First-principles data

crystal & system & method & remark & TS energy shift, covered minus clean surface, gas-referenced [eV] \\
\hline
CH3CH2I* → CH2CH2I* + H* on acac-precovered Ru(0001) (2.5 acac/nm²) & 1.59 nm² cell, acac: acetylacetonate & r2SCAN+rVV10//rev-vdW-DF2 & the same calculation in rev-vdW-DF2 missed its lab check on clean surfaces' barriers; the barrier may be too high, as the path starts above the reactants' lowest state; the clean surface's cell may differ in width; the clean surface's value is doubtful & 2.01 \\
adsorbed (CH3)3CNH2 → adsorbed CH3C(CH2)(CH3)NH2 + adsorbed H on Ir(111) bearing 2.5 Me-amd ligands per nm² & 1.61 nm² cell, Me-amd: N,N'-dimethylacetamidinate & optB88-vdW//rev-vdW-DF2 & the same calculation in rev-vdW-DF2 missed its lab check on clean surfaces' barriers; the clean surface's cell may differ in width & 0.61 \\